Computed values

Task: estimate the DFT (r2SCAN) result for η-Ti₃N₂.
Answer: density of states within about 0.2 eV of the Fermi level 0.408 states/eV per atom